Computed values

CCSD(T)//ωB97X-D3(BJ) predicts that the electron-impact fragmentation of CH2ClI gas into the cation CHClI⁺ and the atomic anion H⁻ (remark: not checked against measurements) has a thermochemical threshold energy at 0 K of 11.33 eV.
B2GP-PLYP-D3(BJ)//ωB97X-D3(BJ) predicts that dissociative electron capture by gaseous CHF2OCH3 to form the CHF2O⁻ anion and neutral CH3 (parent molecule: difluoromethyl methyl ether) (remark: not checked against measurements) has a thermochemical threshold energy at 0 K of 0.10 eV.
PBE0-D3(BJ)//ωB97X-D3(BJ) gives the gas-phase dissociative ionization e⁻ + IrCp(SMe2) → Ir(SMe2)⁺ + Cp + 2 e⁻ (remark: not checked against measurements; a ground state's spin is unsure) a thermochemical threshold energy at 0 K of 10.24 eV.
CCSD(T)//ωB97X-D3(BJ) predicts that the gas-phase dissociative ionization e⁻ + InMeI → InMe⁺ + I + 2 e⁻ (remark: not checked against measurements) has a thermochemical threshold energy at 0 K of 8.97 eV.
B2GP-PLYP-D3(BJ)//ωB97X-D3(BJ) predicts that O atom elimination from CrO2H2 upon gas-phase electron capture to leave the Cr(O)H2⁻ anion (remark: not checked against measurements; the double hybrid and the other functionals disagree) has a thermochemical threshold energy at 0 K of 4.38 eV.
ωB97M-V//ωB97X-D3(BJ) predicts that the gas-phase dissociative ionization e⁻ + Zn(EtCp) → Zn + EtCp⁺ + 2 e⁻ (remark: not checked against measurements; a ground state's spin is unsure) has a thermochemical threshold energy at 0 K of 8.48 eV.
r2SCAN-D4//ωB97X-D3(BJ) predicts that the gas-phase electron-impact dissociative ionization e + RhCl(PF3) → RhCl⁺ + PF3 + 2e (remark: not checked against measurements; a ground state's spin is unsure) has a thermochemical threshold energy at 0 K of 10.93 eV.
B2GP-PLYP-D3(BJ)//ωB97X-D3(BJ) gives the gas-phase dissociative ionization e⁻ + Htriaz → (CH3)2CHNN⁺ (as loosely held pieces) + NHiPr + 2 e⁻ (parent molecule: 1,3-diisopropyltriazene) (remark: this method's mean absolute error is over its lab check's limit) a thermochemical threshold energy at 0 K of 8.22 eV.
r2SCAN-D4//ωB97X-D3(BJ) predicts that the gas-phase ion-pair formation e⁻ + MoOCl(OtBu) → MoCl(OtBu)⁺ + O⁻ + e⁻ (remark: not checked against measurements) has a thermochemical threshold energy at 0 K of 12.36 eV.
ωB97M-V//ωB97X-D3(BJ) gives the gas-phase ion-pair formation e⁻ + Si(NH2)(NMe2)2 → Si(NMe2)2⁺ + NH2⁻ + e⁻ (remark: not checked against measurements) a thermochemical threshold energy at 0 K of 9.28 eV.
B2GP-PLYP-D3(BJ)//ωB97X-D3(BJ) gives dissociative electron attachment to gas-phase SiH(NH2)3 forming NH2⁻ and SiH(NH2)2 (remark: not checked against measurements) a thermochemical threshold energy at 0 K of 4.03 eV.
ωB97M-V//ωB97X-D3(BJ) predicts that the gas-phase ion-pair formation e⁻ + Sn(NH2)3 → Sn(NH2)2⁺ + NH2⁻ + e⁻ (remark: not checked against measurements) has a thermochemical threshold energy at 0 K of 9.04 eV.